{"compound": "AgCuGa2Se4", "space_group": "I-42m", "method": "r2SCAN", "remark": "without LO-TO splitting", "highest optical phonon frequency at Γ [cm⁻¹]": 259}
{"compound": "Nb2PdSi2", "space_group": "Immm", "system": "-1.5% uniaxial strain along [100]", "method": "PBEsol", "frequency of the lowest Γ-point optical mode (negative values denote imaginary frequencies) [cm⁻¹]": 103.2}
{"compound": "BiPb2K4Sb3", "space_group": "Cm", "method": "vdW-DF2", "average volume per atom [Å3/atom]": 45.6}
{"compound": "SnPb2CaTe4", "space_group": "P2/m", "system": "+2.4% axial strain along [001] at fixed cross-section", "method": "DD-r²SCANH", "calculated VBM–CBM gap [eV]": 0.94}
{"compound": "Ni2LaBaSb2", "space_group": "P-3m1", "method": "r2SCAN", "frequency of the lowest Γ-point optical mode (negative values denote imaginary frequencies) [cm⁻¹]": 67.52}
{"compound": "W3TaHf4Si4", "space_group": "I-42m", "system": "(001) plane strained biaxially by -1.5%", "method": "PBEsol", "unit-cell parameter a [Å]": 5.215, "lattice constant c [Å]": 14.46, "mass density [g cm⁻³]": 13.17, "average nearest-neighbor distance ⟨d_NN⟩ [Å]": 2.647, "minimum distance from Hf to its nearest neighbors [Å]": 2.694, "longest Hf bond length in the first coordination shell [Å]": 2.718}
{"compound": "PbGaAlS4", "space_group": "P4/nbm", "method": "PBEsol", "frequency of the lowest Γ-point optical mode (negative values denote imaginary frequencies) [cm⁻¹]": 27.75, "mean electronic dielectric constant ε_∞": 7.433, "static refractive index n(0) averaged over directions": 2.726, "birefringence (n_e − n_o)": -0.109}
{"compound": "Ag2In2TeSe3", "space_group": "C2", "method": "PET-OMAD-S+D3(BJ) (machine-learned potential)", "formation energy per atom [eV/atom]": -0.23}
{"compound": "Pb5Sn3Rh4", "space_group": "P-43m", "method": "PBEsol", "Hill shear modulus [GPa]": 25.51, "Hill-averaged Young's modulus [GPa]": 70.30, "ω_max(Γ) of the simulation cell [cm⁻¹]": 159.6, "Poisson's ratio (Hill)": 0.378, "polycrystalline longitudinal sound velocity [km s⁻¹]": 3.437, "v_t (polycrystal) [km s⁻¹]": 1.523}
{"compound": "ReNaCl6", "space_group": "R-3", "method": "PET-OMat-S (machine-learned potential)", "formation energy per atom [eV/atom]": -1.10}
{"compound": "Mo2TaZrGe2", "space_group": "P4mm", "method": "HSE06", "frequency of the lowest Γ-point optical mode (negative values denote imaginary frequencies) [cm⁻¹]": 91.42}
{"compound": "EuOH", "space_group": "R-3m", "system": "-4.5% equibiaxial strain in (0001), other strain components zero", "method": "r²SCANh", "maximum site-projected spin moment [μ_B]": 5.985, "elastic strain energy [meV atom⁻¹]": 55.08, "avg. in-plane stress (+ = tension) [GPa]": -16.20}
{"compound": "Al2SSe2", "space_group": "Cm", "method": "PET-OMAD-S (machine-learned potential)", "Hill shear modulus [GPa]": 18.82, "Hill-averaged Young's modulus [GPa]": 46.79, "Poisson's ratio (Hill)": 0.243, "polycrystalline longitudinal sound velocity [km s⁻¹]": 4.000, "v_t (polycrystal) [km s⁻¹]": 2.329, "Debye temperature from elastic wave velocities [K]": 269.1}
{"compound": "AlGa2Te3", "space_group": "C2/m", "system": "+1.2% axial strain in the [010] direction", "method": "PET-OMat-S+D3(BJ) (machine-learned potential)", "average volume per atom [Å3/atom]": 30.1}
{"compound": "ordered MgZr0.5Ti0.5O3", "space_group": "C2/m", "method": "SevenNet-0 (machine-learned potential)", "frequency of the lowest Γ-point optical mode (negative values denote imaginary frequencies) [cm⁻¹]": -152.3}
{"compound": "CuNa2SbS4", "space_group": "I-42m", "method": "PET-OMAD-S (machine-learned potential)", "C44 [GPa]": 0.90, "Poisson's ratio (Hill)": 0.424}
{"compound": "SnKFI2", "space_group": "P21/m", "method": "GW (G₀W₀@r²SCAN)", "calculated minimum vertical band gap [eV]": 4.057}
{"compound": "rock-salt MgSe", "space_group": "Fm-3m", "expt.": "MgSe (zinc blende, F-43m): band gap 4.05 eV (300 K)", "method": "HSE06", "calculated VBM–CBM gap [eV]": 2.66}
{"compound": "1T-MnSe2", "system": "(0001) plane strained biaxially by +2.25%", "method": "rVV10", "remark": "without LO-TO splitting", "highest optical phonon frequency at Γ [cm⁻¹]": 259}
{"compound": "AlGa3TeSe2S", "space_group": "Pm", "method": "HSE06+D3(BJ)", "average volume per atom [Å3/atom]": 24.5}
{"compound": "HgNi2Sc3", "space_group": "P4/mmm", "system": "in the Sc3Ni2Zn lattice", "method": "HSE06", "remark": "without LO-TO splitting", "highest optical phonon frequency at Γ [cm⁻¹]": 314}
{"compound": "NiPt2CoSi2", "space_group": "R3m", "system": "(0001) plane strained biaxially by +1.5%", "method": "r²SCAN+rVV10", "average volume per atom [Å3/atom]": 13.6}
{"compound": "ordered SrMgZnSi1.5Ge0.5", "space_group": "C2", "system": "in the Sr2Mg2Au2Si3Ge lattice", "method": "r2SCAN", "average nearest-neighbor distance ⟨d_NN⟩ [Å]": 2.695, "average distance from the Zn site to its 8 nearest neighbors [Å]": 2.863}
{"compound": "Nb2LuLaO8", "space_group": "Cm", "method": "PBEsol", "remark": "without LO-TO splitting", "highest optical phonon frequency at Γ [cm⁻¹]": 849}